{"formula": "SrCuTiH6", "sg": "F-43m", "xc": "AM05", "density of states within about 0.2 eV of the Fermi level [states/eV per atom]": 0.829, "spin polarisation near the Fermi level [%]": 85.50, "largest spin moment on one atom [μB]": 0.842}
{"formula": "MgSc2SnO6", "sg": "P-3m1", "xc": "evGW0@r2SCAN", "onset of strong absorption (10 per μm) [eV]": 5.635, "reflectance at 589 nm [%]": 10.05, "refractive index at 589 nm": 1.928, "extinction coefficient at 589 nm": 0.000, "refractive index at 193 nm": 2.216, "extinction coefficient at 193 nm": 0.314}
{"formula": "Nb2HfSi2C5", "sg": "P3m1, No. 156", "xc": "HSE06", "remark": "doubtful: it includes the strain energy of another functional's geometry", "energy of formation [eV/atom]": 0.0}
{"formula": "ordered Mg0.8Zn0.2S", "sg": "R3m, No. 160", "case": "-1.5% strain applied along the [11-20] axis", "xc": "HSE06", "volume [Å³/atom]": 22}
{"formula": "TaPt2Te6", "sg": "C2/m, No. 12", "xc": "r2SCAN+rVV10", "energy of formation [eV/atom]": -0.3}
{"formula": "Al2ZnW", "sg": "Pmm2, No. 25", "xc": "PBEsol", "energy of formation [eV/atom]": 0.0}
{"formula": "Pd2CuIn", "sg": "P4/mmm", "case": "+1% biaxial strain in the (110) plane", "xc": "PET-OMat-S (machine-learned potential)", "volume [Å³/atom]": 16}
{"formula": "Ir3Al5Rh", "sg": "Imm2, No. 44", "xc": "MACE-MPA-0 (machine-learned potential)", "shear modulus (Hill average) [GPa]": 62.92, "Young's modulus (Hill average) [GPa]": 169.8, "Poisson's ratio (Hill average)": 0.349, "longitudinal speed of sound in a polycrystal [km/s]": 5.064, "transverse speed of sound in a polycrystal [km/s]": 2.437, "elastic Debye temperature [K]": 337.0}
{"formula": "PdCs2F3I", "sg": "Amm2, No. 38", "xc": "HSE06", "calculated band gap [eV]": 2.6}
{"formula": "K2NiPbO4", "sg": "P2/m", "xc": "CHGNet 0.3.0 (machine-learned potential)", "shear modulus (Hill average) [GPa]": 34.29, "Young's modulus (Hill average) [GPa]": 90.05, "Poisson's ratio (Hill average)": 0.313, "longitudinal speed of sound in a polycrystal [km/s]": 4.671, "transverse speed of sound in a polycrystal [km/s]": 2.436, "elastic Debye temperature [K]": 331.6}
{"formula": "ordered Cd0.5Zn0.5Se0.25Te0.75", "sg": "Fmm2, No. 42", "case": "C2 ordering", "xc": "evGW0@r2SCAN", "calculated band gap [eV]": 1.5}
{"formula": "ZrCrSi4C6", "sg": "Pmm2", "case": "-3% uniaxial strain along [001], other dimensions held", "xc": "SCAN", "net moment [μB/atom]": 0.2}
{"formula": "In4AuAg2", "sg": "C2/m, No. 12", "xc": "HSE06", "remark": "doubtful: it includes the strain energy of another functional's geometry", "energy of formation [eV/atom]": -0.1}
{"formula": "K3NbSe2Te2", "sg": "Fmm2", "xc": "PBEsol+D3(BJ)", "volume [Å³/atom]": 32}
{"formula": "KMnOSe", "sg": "P4/nmm", "xc": "HSE06", "remark": "not the ground state", "calculated band gap [eV]": 0.0}
{"formula": "MgLa4Ag2Zn", "sg": "R-3m", "case": "-0.5% uniaxial strain along [0001]", "xc": "r2SCAN+D3(BJ)-ATM", "volume [Å³/atom]": 28}
{"formula": "Al4RuRh2", "sg": "R3m, No. 160", "xc": "r2SCAN", "density [g/cm³]": 6.831, "mean distance to the nearest neighbour [Å]": 2.550, "lattice constant a [Å]": 2.817, "lattice constant c [Å]": 44.02, "mean distance from the Rh site to its 12 nearest neighbours [Å]": 2.699}
{"formula": "Mg4PbS3Se2", "sg": "I4mm, No. 107", "xc": "WC", "calculated smallest direct gap [eV]": 1.130}
{"formula": "zincblende Si0.5Ge0.5", "xc": "PBEsol", "Poisson's ratio (Hill average)": 0.220, "Vickers hardness (empirical estimate) [GPa]": 8.497, "longitudinal speed of sound in a polycrystal [km/s]": 6.339, "transverse speed of sound in a polycrystal [km/s]": 3.799, "elastic Debye temperature [K]": 450.4}
{"formula": "SrCa2Cu9", "sg": "R-3m", "case": "-3% biaxial strain in the (0001) plane", "xc": "r2SCAN", "strain normal to the (0001) plane [%]": 2.924}
{"formula": "Zn3Al2S5Se", "sg": "R3", "xc": "HSE06", "volume [Å³/atom]": 22}
{"formula": "Cu2PtMn", "sg": "P4/mmm, No. 123", "case": "at 2.5 GPa", "xc": "optB88-vdW", "density of states within about 0.2 eV of the Fermi level [states/eV per atom]": 0.426, "mean Fermi velocity [10⁵ m/s]": 4.604, "spin polarisation near the Fermi level [%]": -44.33, "largest spin moment on one atom [μB]": 3.781}
{"formula": "AlMo2Ti3", "sg": "P4/mmm, No. 123", "xc": "r2SCAN", "density of states within about 0.2 eV of the Fermi level [states/eV per atom]": 0.953}
{"formula": "PbSn4Se5", "sg": "C2/m", "case": "+2.4% biaxial strain in the (001) plane, other dimensions held", "xc": "GAM", "energy relative to the unstrained cell [meV/atom]": 8.978, "mean in-plane stress, positive in tension [GPa]": 1.866}